DFT results

[HSE06 hybrid DFT] BaCaGa4O8 (Imm2), Ho on Ca's site (remark: 4f levels left out): transition level above valence band (+1/0) = 4.89 eV, transition level below conduction band (+1/0) = 0.04 eV
[DD-RSH-CAM] La2Zr2O7 (Fd-3m), Nb on Zr's site: transition level above valence band (+1/0) = 4.75 eV, transition level below conduction band (+1/0) = 1.97 eV, transition level above valence band (-2/-3) = 6.13 eV, transition level below conduction band (-2/-3) = 0.59 eV
[HSE06 hybrid DFT] B1 BaO, (210)-oriented surface, terminated by a half layer of BaO, with BaO beneath, from the bulk band edges: electron affinity = 0.4 eV [experiment: BaO (Fm-3m): electron affinity = 1.3 eV]
[HSE06 hybrid DFT] AgCuCdGeS4 (Pmn21), random alloy: theoretical band gap = 1.6 eV
[r2SCAN with HSE06 band edges] Y2ZnS4 (Pnma), native S interstitial, growth conditions giving the lowest defect formation energy (remark: further charges may be stable): formation energy with Fermi level in mid gap = 0.85 eV
[r2SCAN with HSE06 band edges] BaHfSi3O9 (P-6c2), Si vacancy: zero phonon line (electron capture at charge -1) = 3.48 eV, relaxation energy (electron capture at charge -1) = 1.90 eV, mean phonon energy (electron capture at charge -1) = 82 meV, classical barrier to nonradiative capture (electron capture at charge -1) = 0.33 eV, emission peak if radiative (electron capture at charge -1) = 1.58 eV, emission width at 300 K (electron capture at charge -1) = 0.97 eV
[r2SCAN meta-GGA] CaYPd4In2 (P-6m2), (0001)-oriented surface, Ca-terminated, with Pd beneath and, on the other side, Pd-terminated, with In beneath: mean surface energy = 0.89 J/m², mean tensile surface stress averaged over directions = 0.5 N/m
[r2SCAN+rVV10 with HSE06 band edges] Ga2GeTe (I-42d), Mg on Ga's site, in the growth that favours it most: formation energy with Fermi level at valence band top (charge 0) = 1.67 eV, formation energy with Fermi level at valence band top (charge -1) = 1.69 eV
[r2SCAN with HSE06 band edges] BaBi2B4O10 (P21/c), interstitial O: unpaired electrons (charge +2) = 0.00, unpaired electrons (charge +1) = 1, unpaired electrons (charge 0) = 0.00, unpaired electrons (charge -2) = 0.00
[r2SCAN+rVV10 with HSE06 band edges] WO(P2O7) (C2/m), interstitial Li, in the growth that favours it most (remark: further charges may be stable): formation energy with Fermi level in mid gap = -0.73 eV
[r2SCAN+rVV10] BiSe2 (C2/m): layer ionisation energy = 5.62 eV, layer electron affinity = 4.16 eV, layer thickness between outermost nuclei = 3.35 Å, layer spacing in the crystal = 4.79 Å, shortest contact between layers = 3.41 Å
[HSE06 hybrid DFT] zircon-type LaVO4, H interstitial: transition level above valence band (+1/0) = 3.20 eV, transition level below conduction band (+1/0) = 1.39 eV